Calculated properties

tetragonal Rb2TaSBr5 (I4mm) was studied in DD-r2SCANH, where its calculated VBM–CBM gap equals 3.99 eV.
orthorhombic Sc2Nb2SnGe (Imma) was studied in rev-vdW-DF2 (remark: doubtful: it includes the strain energy of another functional's geometry), where its formation enthalpy equals -0.48 eV/atom.
Within PET-OMat-S (machine-learned potential), tetragonal WFeIrRh (I-4m2) is found to have an incompressibility of 205 GPa.
wurtzite AlP ((0001)-plane biaxial strain: +1.6%) was studied in GFN1-xTB (tight binding), where its energy difference ΔE with respect to the unstrained lattice equals 5.035 meV atom⁻¹ and its average of the two in-plane principal stresses (tension taken as positive) equals 2.248 GPa.
Within HSE06, V2Os (P-3m1) is found to have a cell volume per atom of 13.2 Å³ per atom.
monoclinic BaSr3C8 (C2) was studied in PBEsol, where its cell volume per atom equals 19.7 Å³ per atom.
orthorhombic V2B3 (Cmcm) (uniaxial [100] strain of +3%, laterally clamped) was studied in PBEsol, where its lowest optical phonon frequency at Γ (imaginary shown as negative) equals 183.9 cm-1.
zinc blende BeS (F-43m) ([001] axis strained uniaxially by +1%) was studied in HSE06+BSE, where its E_B of the lowest-lying direct exciton equals 0.341 eV, its lowest bright exciton energy equals 6.327 eV and its RI at 589 nm (incl. excitons) equals 2.500.
L10 MnAl ([100] axis strained uniaxially by +0.5%) was studied in HSE06, where its density of states N(E) averaged over approximately E_F ± 0.2 eV equals 0.339 states/eV per atom, its near-E_F spin polarization equals -43.30 % and its maximum spin magnetic moment on a single atom equals 3.932 μ_B. As measured, unstrained MnAl (τ, P4/mmm) has an ordered moment of 1.94 μB (for Mn).
Within r2SCAN, tetragonal Hg2SnPbAs4 (I-42m) (cell parameters taken from Hg2SnGeAs4) is found to have a calculated VBM–CBM gap of 0.00 eV.
Within SevenNet-l3i5 (machine-learned potential), tetragonal VRh2Ni (P4/mmm) (remark: without LO-TO splitting) is found to have a top zone-centre optical mode of 242 cm-1.
Within HSE06, rhombohedral SnGe3 (R-3m) is found to have a calculated VBM–CBM gap of 0.00 eV.
Within PBEsol+U, tetragonal Cu2TlAlS4 (I-42m) is found to have a lowest optical phonon frequency at Γ (imaginary shown as negative) of 59.37 cm-1.
Within r2SCAN+D3(BJ), TiF (R-3m) (+2% biaxial strain in the (0001) plane) is found to have a lattice strain perpendicular to the (0001) planes of -1.605 %.
trigonal LiSnGaF6 (P312) was studied in PBEsol, where its calculated minimum direct band gap equals 3.976 eV.
Within SCAN+rVV10, Bi3S3O2 (I4/mmm) is found to have a calculated VBM–CBM gap of 0.48 eV.
orthorhombic RbBeBr3 (Cmc21) was studied in r2SCAN, where its orientationally averaged electronic relative permittivity ε_r,∞ equals 2.745 and its isotropically averaged refractive index n(λ → ∞) equals 1.657.
trigonal In5AlP4As2 (P3m1) ((0001)-plane biaxial strain: +1.6%) was studied in r2SCAN, where its calculated minimum direct band gap equals 0.864 eV.
cubic CsK2P (Fm-3m) was studied in LDA, where its incompressibility equals 21 GPa.
Within r2SCAN+rVV10, cubic MnRhPtAl (F-43m) is found to have a net magnetic moment μ of 1.23 μB per atom.
Within SevenNet-l3i5 (machine-learned potential), trigonal LaScPt2Ge2 (P-3m1) is found to have a formation enthalpy of -1.09 eV/atom.
orthorhombic SrCu2O3 (Pmmn) ([001] axis strained uniaxially by -1.5%) was studied in PBEsol (remark: without LO-TO splitting), where its top zone-centre optical mode equals 615 cm-1.
rhombohedral RbIrS2 (R3m) (cell parameters taken from CsIrS2) was studied in r2SCAN, where its calculated minimum direct band gap equals 1.569 eV.
Within LDA, tetragonal Cd2SSe (P-4m2) is found to have a lowest optical phonon frequency at Γ (imaginary shown as negative) of 40.36 cm-1.